ThCr2Si2-type Ir<sub>2</sub>YSi<sub>2</sub>
functional: GGA-PBEsol
remark: not checked against measurements
dimensionless electron–phonon coupling λ<sub>el</sub>-ph: 0.317
electron–phonon transport coupling parameter λ<sub>tr</sub> for current along a: 0.348
transport electron-phonon coupling constant λ<sub>tr</sub> along c: 0.311
logarithmically averaged phonon energy ħω_log: 19.9 meV

bare Mo(110), reaction MoCl5 → MoCl4* + Cl* at a full inhibitor layer of acetone (bound by acetone → C3H5O* + ½ H2; 4.6 per nm²), 1.54 nm² cell, gas at 10 Pa
functional: transition-state theory on optB88-vdW//r2SCAN+rVV10
remark: not checked against measurements; each molecule is taken to wait as the bound ion; from a constrained structure, not a true saddle; the adsorbed precursor is ionized, so this holds only at about one per cell; the inhibitors move aside, over an unknown barrier; the product can fall back, so it assumes a further step that takes 1 s; with estimated vibrations
lg(r<sub>net</sub> / s⁻¹) per site, competing pathways excluded, T = 250 °C: -1.6
lg(r<sub>net</sub> / s⁻¹) per site, competing pathways excluded, T = 400 °C: -2.8
lg(r<sub>net</sub> / s⁻¹) per site, competing pathways excluded, T = 550 °C: -4.9

zinc-blende GeSi, La incorporated on the Ge sublattice
functional: r²SCAN
unpaired-spin count for q = +1: 0.0
unpaired-spin count for q = 0: 1
unpaired-spin count for q = -1: 0.0
local magnetic moment on the La atom in charge state 0, within its PAW sphere: 0.07 μB

gaseous SnMe3(NSi2H6), name: (disilylamido)trimethyltin
functional: ωB97M-V//ωB97X-D3(BJ)
N 2p character of the orbital vacated on vertical ionization: 63 %
H 1s character of the orbital vacated on vertical ionization: 22 %
C 2p character of the orbital vacated on vertical ionization: 11 %
r.m.s. radius of the orbital that loses an electron on vertical ionisation: 2.0 Å

e + NiI<sub>2</sub> → I + NiI+ + 2e (dissociative ionization, gas phase)
functional: ωB97M-V//ωB97X-D3(BJ)
remark: not checked against measurements; includes a large, rough spin-orbit shift; a ground state's spin is unsure
thermochemical reaction threshold ΔE(0 K): 10.82 eV

m-hafnium oxide, O monovacancy paired with Ti incorporated on the Hf sublattice, charge +1, spin 1/2, on the O site with 3 Hf at a mean 2.08 Å, about C1 symmetry, nucleus: Hf with 7 O at 2.04 to 2.24 Å, 3.43 Å from the atom with the most spin
functional: HSE
spin-up minus spin-down electron count in the atom's Voronoi cell: 0.001 electrons
d-orbital spin population in the atom's PAW sphere: 0.001 electrons

zinc-blende boron phosphide, Ru incorporated on the B sublattice, charge +1, no free-carrier scattering, 1e20 defects/cm³
functional: HSE06 (partly with r2SCAN force constants) + T-matrix and Boltzmann transport
remark: the same calculation in r2SCAN missed its lab check on dopants that give free carriers; from a small supercell, whose images affect the defect strongly
κ<sub>lat</sub> at 300 K with the defects modeled as pure mass disorder: 159 W/m·K
lattice thermal conductivity at 300 K with defect scattering from force-constant changes only: 298 W/m·K

zero-bias MIM junction of FE Hf<sub>0.5</sub>Zr<sub>0.5</sub>O<sub>2</sub>(111) (Pca2_1) with Ru(0001) on both sides, 6 cation planes thick, ordered alloy, hcp Ru strained to fit the film, abrupt single-domain model, polarization counted from cubic fluorite, with 1 O added for each outermost cation at its top interface, polarized toward the top interface, at the interface that the polarization points toward
functional: r2SCAN+rVV10
remark: not checked against measurements
interlayer spacing between the last cation layer of the film and the first electrode layer: 3.47 Å
buckling of the first electrode layer: 0.18 Å
QTAIM charge per unit area on the closer half of the electrode: 6.66 e/nm²
average Bader charge of the film's outermost O atoms: -1.13 e
maximum protrusion of film oxygen beyond the film's outermost cations: 2.24 Å

amorphous In-Ga-Zn-O (In:Ga:Zn = 2:1:3), Zn atom (bonded to 4 O; 2.38 Å from the defect) at interstitial H (charge +1; as a hydroxyl; nearest metals Zn at 2.3 Å, Zn at 2.4 Å, Ga at 2.5 Å, In at 2.9 Å and In at 2.9 Å)
functional: r²SCAN
remark: such values missed their lab check; a learned potential made the glass
⁶⁷Zn quadrupole coupling constant (C_Q): 28.1 MHz
asymmetry parameter η of the electric field gradient tensor: 0.26

gas-phase reaction SbH2(iBu) → SbH3 + Me2C=CH2
functional: ωB97M(2)//PBE0-D3(BJ)
remark: not checked against measurements
enthalpy of reaction at 298 K: 84.0 kJ mol⁻¹

O diffusion along the Σ3 (111)[1-10] symmetric tilt grain boundary in fcc Rh
functional: RPBE
remark: the same calculation in r2SCAN missed its lab check
activation energy Q for diffusion parallel to [1-10], incl. any defect formation: 1.24 eV
activation energy Q for diffusion parallel to [11-2], incl. any defect formation: 1.24 eV
activation energy in the easiest direction minus the bulk value: -0.09 eV
minimum Q<sub>gb</sub> plus segregation energy, relative to lattice diffusion: -0.12 eV

AlCu (space group C2/m, #12), antisite mixing between the sublattices, long-range order parameter 0.76, where 1 is ordered and 0 random, atoms at rest, averaged over directions
functional: PBEsol + Kubo-Greenwood
remark: not checked against measurements
residual (zero-temperature) resistivity: 24.3 uOhm cm

TiO<sub>2</sub>/SnO<sub>2</sub> superlattice (rutile phase, (100) stacking), 2 and 2 cation planes in turn, stress-free, space group Pc, the ideal rutile cell's axes
functional: GGA-PBEsol
remark: the same calculation in r2SCAN+rVV10 missed its lab check; the cell is polar, so this may be a frozen ferroelectric's response; undoped rutile TiO2 comes out much too soft
wavenumber of the soft transverse optical phonon polarised along a: 216 1/cm
polar soft-mode frequency ω<sub>SM</sub> along b: 206 1/cm
soft-mode frequency along the c axis: 114 1/cm
relative contribution of the soft mode to the lattice dielectric constant along a: 0.18
soft-mode dielectric strength normalised to the sum over all polar phonons (E ∥ b): 0.13
soft-mode fraction of the ionic dielectric constant along c: 0.13

amorphous Al2O3 with 7.2 OH per nm², MoCl5 adsorbed on a full inhibitor layer of phenol (bound by phenol + OH* → C6H5O* + H2O; 3.6 per nm²), 1.11 nm² cell
functional: r2SCAN+rVV10
remark: one patch of a glass that a learned potential made; the slab has a lower form
d(Cl_mol···H_inh), shortest: 2.86 Å
Δz of the precursor's Mo from the undisturbed layer's top heavy atom, positive above it: 1.3 Å
net Bader charge on the adsorbed molecule: -0.17 e

a-TiO<sub>2</sub> (4.1 OH/nm²), reaction O-H* + Hf(NMe2)4 → O-Hf(NMe2)3* + HNMe2 (Hf(NMe2)4 = tetrakis(dimethylamido)hafnium) at a full inhibitor layer of acetylacetone (enol) (bound by Hacac + OH* → C5H7O2* + H2O; 2.0 per nm²), 1.46 nm² cell, gas at 10 Pa
functional: transition-state theory on r2SCAN+rVV10
remark: not checked against measurements; one patch of a glass that a learned potential made; with estimated vibrations
lg(r<sub>net</sub> / s⁻¹) per site, competing pathways excluded, T = 150 °C: -0.8
lg(r<sub>net</sub> / s⁻¹) per site, competing pathways excluded, T = 250 °C: -2.0
lg(r<sub>net</sub> / s⁻¹) per site, competing pathways excluded, T = 350 °C: -2.7

vacant N site close to the coherent, pseudomorphic Al<sub>0.25</sub>Ga<sub>0.75</sub>N/GaN(0001) interface, 6.1 Å into the Al0.25Ga0.75N from interface 1, the Ga face, (0001), of GaN against Al0.25Ga0.75N, at a site bonded to 1 Al + 3 Ga
functional: HISS
remark: one site in one model; the same calculation in HSE06 missed its lab check
+3/+1 trap level above the GaN valence band edge: 0.93 eV
+1/0 trap level above the GaN valence band edge: 3.66 eV
0/-1 trap level above the GaN valence band edge: 3.84 eV

M-phase (P21/c) Hf<sub>0.5</sub>Zr<sub>0.5</sub>O<sub>2</sub> (010) film with 6 layers of metal ions and vacuum on both sides, Hf and Zr in alternate planes, with 2 HCl taken up on each face per 27 Å² cell
functional: r2SCAN+rVV10
remark: not checked against measurements
interlayer spacing between cation layers 1 and 2 (numbered from the surface, averaged over both faces): 2.598 Å
interlayer spacing between cation layers 2 and 3 (numbered from the surface, averaged over both faces): 2.613 Å
interlayer spacing between cation layers 3 and 4 (numbered from the surface, averaged over both faces): 2.603 Å

the aqueous cleavage of the Si-Si bond of Si(SiH3)F2-SiH3 (a cluster model of silicon) by OH⁻, 3 further explicit waters, etchant at 1 mol/L, associative path
functional: r2SCAN-D4/SMD//B3LYP-D4
remark: this method missed its lab check
G<sub>rel</sub> of the reactant complex (RC) at 25 °C, with the infinitely separated reactants set to zero: 28.7 kJ mol⁻¹
ΔG<sub>TS1</sub> vs. isolated reactants (Si–O bond making plus 2 H transfers, T = 25 °C): 26.4 kJ mol⁻¹
relative Gibbs energy of intermediate 1 (adduct, 25 °C, separated reactants = 0): -51.0 kJ mol⁻¹
Gibbs free energy ΔG at 25 °C of the second transition state, in which the Si–Si bond breaks, referenced to infinitely separated reactants: -10.6 kJ mol⁻¹
G(INT2) − G(separated reactants) at 25 °C (bond broken, new group on the center): -23.1 kJ mol⁻¹
ΔG‡ of TS3 (step with 2 H transfers) with respect to the separated reactants at 25 °C: -24.3 kJ mol⁻¹

pre-reaction complex of the gas-phase oxidative addition CuI + SiH<sub>2</sub>Cl<sub>2</sub> → CuH(SiHCl<sub>2</sub>)I, singlet
functional: r2SCAN-D4//ωB97X-D3(BJ)
remark: not checked against measurements
H(298 K) − ΣH(free reactants, 298 K): -95.6 kJ mol⁻¹

clean molybdenum (110) versus OH-terminated amorphous TiO<sub>2</sub> (4.1 OH/nm²), initial uptake of MoO2Cl2 after the inhibitor (dimethylamino)trimethylsilane (100 Pa; a full layer wherever it stays), precursor at 10 Pa
functional: transition-state theory on rev-vdW-DF2//r2SCAN+rVV10 (no better than guessing on published processes)
remark: this method missed its lab check on sticking probabilities; first steps on ideal surfaces, not a film's selectivity; one patch of a glass that a learned potential made; the limits are for a further step that takes 1 s or no time; this approach missed its lab check on selectivity; uptake on Mo(110) may be too high; uptake on TiO2 may be too low
lower limit of log10 of the uptake-rate ratio Mo(110)/TiO<sub>2</sub> at 400 °C: 12.5
lower limit of log10 of the uptake-rate ratio Mo(110)/TiO<sub>2</sub> at 550 °C: 11.0
log10(uptake rate on Mo(110) / uptake rate on TiO<sub>2</sub>) at 400 °C, upper limit: 15.5
log10(uptake rate on Mo(110) / uptake rate on TiO<sub>2</sub>) at 550 °C, upper limit: 15.9

the aqueous equilibrium [Mn(H2O)6]²⁺ + C6H4O2²⁻ ⇌ [Mn(C6H4O2)(H2O)4] + 2 H2O, ligand, in any protonation state: catecholate
functional: LC-ωPBE-D3(BJ)/SMD//B3LYP-D4 with no outer waters
remark: the same calculation in ωB97M-V/SMD missed its lab check; the method's mean absolute error on like measurements is 8.8 log units
log stability constant (log₁₀ K) at 25 °C: 23.1

amorphous In-Ga-Zn-O (In:Ga:Zn = 1:1:4), In atom (neighbours O at 2.16, 2.18, 2.21, 2.26, 2.35 and 2.39 Å; nearest metal Ga at 3.12 Å; 2.72 Å from the defect) at interstitial H (charge +1; as a hydroxyl; nearest metals Zn at 2.5 Å, Zn at 2.5 Å, In at 2.6 Å, Zn at 2.7 Å and In at 2.7 Å)
functional: r2SCAN ΔSCF
remark: not checked against measurements; a learned potential made the glass; includes a lasting rearrangement of the glass; without the cell's charged background, about 0.2 eV higher per unit of positive charge
In 3d binding energy relative to the average for indium in the defect-free film: 0.67 eV

clean (0001) facet of Ru, reaction C2H5O* + H2O → EtOH + OH* at a full inhibitor layer of ethanol (bound by EtOH → C2H5O* + ½ H2; 5.7 per nm²), 1.57 nm² cell
functional: r2SCAN+rVV10
remark: this method missed its lab check on layers' densities and losses
ΔE<sub>r</sub> for forming the adsorbed products from the non-interacting reactants: -0.52 eV
reaction energy from the separated reactants to the separated products: 0.42 eV
by-product desorption energy: 0.94 eV

AlMe3 adsorbed on bare wurtzite ZnO(10-10), coverage 0.75 per nm², reacted: split into AlC2H6 (on O and Zn) and CH3 (on Zn), 1 Al-C bond opened
functional: ωB97M-V//r2SCAN+rVV10
remark: not checked against measurements; counts from the monomer, though the vapour can be largely dimers; other products may be lower
E<sub>ads</sub> for reactive adsorption from the gas phase (negative if exothermic): -2.86 eV